optB88-vdW predicts that Pd2Ni2GeSi (space group P4mm) (remark: doubtful: it includes the strain energy of another functional's geometry) has a formation energy of -0.50 eV/atom.

HSE06 gives Sc2ZnGeN4 (space group I-4) (+1.6% biaxial strain in the (110) plane) a theoretical smallest direct gap of 4.043 eV.

vdW-DF2 gives LiI (lithium iodide) (space group P3̄m1) (-0.5% [11̄00] uniaxial strain) a lowest optical phonon at the zone centre (negative if imaginary) of 45.77 cm⁻¹.

optB86b-vdW gives Mg₃Y₃RhSi₂ (magnesium yttrium rhodium silicide) (space group P6̄2m) a formation energy of -0.67 eV/atom.

SevenNet-l3i5 (machine-learned potential) gives the Ta-Ti-W compound TaTiW₃ (space group I4mm) a volume of 16.4 Å³/atom.

SevenNet-l3i5 (machine-learned potential) predicts that KO₂Rb₅Te (space group P4/mmm) has a formation energy of -0.98 eV/atom.

HSE06 gives ClFeNaO₆ (space group P312) a formation energy of -0.31 eV/atom.

LDA predicts that the Mn-Fe-Ni compound Mn₂FeNi (space group Pmm2) (at p = 4 GPa) (remark: without LO-TO splitting) has a highest zone-center phonon frequency of 353 cm-1.

PET-OMat-S (machine-learned potential) predicts that MgScInZn (space group Pmmm) has a shear modulus (Hill average) of 36.16 GPa, a Young's modulus (Hill average) of 90.45 GPa, a Poisson's ratio (Hill average) of 0.251, a longitudinal speed of sound in a polycrystal of 4.633 km/s, a transverse speed of sound in a polycrystal of 2.672 km/s and an elastic Debye temperature of 323.0 K.

PET-MAD-S 1.6 (machine-learned potential) gives GaBN2 (space group Pmc21) an energy of mixing from GaN and BN in the P63mc structure of 238.6 meV/atom.

PBEsol predicts that the Pt-Ag-Zn compound Pt₂AgZn (space group Pmmm) has a lowest optical phonon at the zone centre (negative if imaginary) of 76.07 cm⁻¹.

LDA gives TiTa₃Nb₂C₃ (titanium tantalum niobium carbide) (space group P3m1) a volume of 13.2 Å³/atom.